* AlI adsorbed on the Al-terminated Al3Ta(110) surface precovered with 17.2 Al atoms/nm², 1.4 nm² cell: rev-vdW-DF2 net Bader charge on the adsorbate -0.21 e, work function change on adsorption 0.32 eV, highest harmonic wavenumber of the adsorbate 358 cm-1
* Si2Cl6_ad on the NiSi(111) facet terminated by both Ni and Si in the presence of 7.8 preadsorbed nickel atoms per nm², 1.16 nm² cell: rev-vdW-DF2 (remark: an adsorbed state may be short-lived) net Bader charge on the adsorbate -0.17 e, work function change on adsorption -0.74 eV, highest harmonic wavenumber of the adsorbate 561 cm-1
* MoF6 precursor or reactant on an unpassivated β-Si3N4(0001) surface, coverage 0.67 per nm², intact: r²SCAN+rVV10 (remark: partly dissociated, with a bond stretched by over 18%; the gap nearly closes, so it's sensitive to the cell and method; the surface is metastable, as it has a lower form; at best metastable, as a reacted form is lower in r2SCAN+rVV10) net Bader charge on the adsorbate -0.70 e, vacuum level shift on adsorption 0.35 eV, magnitude of the adsorbate's Hirshfeld spin moment 0.74 μB
* MoO adsorbed on Si-terminated Mo3Si(110) precovered with 14.8 Si per nm², 1.35 nm² cell: rev-vdW-DF2 (remark: the surface itself rearranges; an adsorbed state may be short-lived; the layer has a lower arrangement that the search missed) net Bader charge on the adsorbate -0.91 e, work function change on adsorption 0.06 eV, highest harmonic wavenumber of the adsorbate 643 cm-1
* GeH4 adsorbed at aminated monoclinic HfO2(001) (bridging NH2: 3.8 nm⁻², bridging OH: 3.8 nm⁻²), coverage 0.95 per nm², intact: r²SCAN+rVV10 (remark: the surface is metastable, as it has a lower form) net Bader charge on the adsorbate 0.01 e, vacuum level shift on adsorption -0.08 eV
* MoOF4 adsorbed on Mo(110) already carrying 10.7 CO adsorbates per square nanometre, 1.12 nm² cell: rev-vdW-DF2 (remark: a ligand has nearly left the adsorbed molecule) net Bader charge on the adsorbate -0.43 e, work function change on adsorption -0.11 eV, highest harmonic wavenumber of the adsorbate 1028 cm-1
* atomic H adsorbed on Al-terminated γ-TiAl(110) precovered with 3.7 CH3CH(CH3)O per nm², 1.37 nm² cell: rev-vdW-DF2 (remark: the search may have missed a lower arrangement of the layer) net Bader charge on the adsorbate -0.79 e, work function change on adsorption -0.04 eV, highest harmonic wavenumber of the adsorbate 1212 cm-1
* O3 on unpassivated amorphous Al2O3, coverage 0.90 per nm², intact: r²SCAN+rVV10 (remark: one small patch, and a learned potential made the glass) net Bader charge on the adsorbate -0.50 e, vacuum level shift on adsorption -0.22 eV, magnitude of the adsorbate's Hirshfeld spin moment 0.43 μB
* adsorbed SiH3Cl on the silicon-terminated (10-12) surface of TaSi2 already bearing 7.9 CH3 per square nanometer, 1.53 nm² cell: rev-vdW-DF2 (remark: the surface itself rearranges; an adsorbed state may be short-lived; it may split as it lands; the layer has a lower arrangement that the search missed) net Bader charge on the adsorbate -0.69 e, work function change on adsorption 0.23 eV, highest harmonic wavenumber of the adsorbate 2234 cm-1
* SiHMe3 adsorbed on GaN(0001), with NH2 on three in four of the top Ga atoms and NH3 on the rest, coverage 0.95 per nm², intact: r²SCAN+rVV10 (remark: the slab has an unscreened polarization field) net Bader charge on the adsorbate 0.00 e, vacuum level shift on adsorption -0.23 eV
* CH3 on Al3Ti(110) with Al termination and an Br precoverage of 8.6 per nm², 1.4 nm² cell: rev-vdW-DF2 (remark: the surface itself rearranges; the layer has a lower arrangement that the search missed; may include a further rebuilding of the surface) net Bader charge on the adsorbate -0.66 e, work function change on adsorption -0.14 eV, highest harmonic wavenumber of the adsorbate 3015 cm-1
* C2 adsorbed on Al-terminated NiAl(100): rev-vdW-DF2 net Bader charge on the adsorbate -2.64 e, work function change on adsorption (one adsorbate per 1.0 nm²) 0.25 eV, highest harmonic wavenumber of the adsorbate 1247 cm-1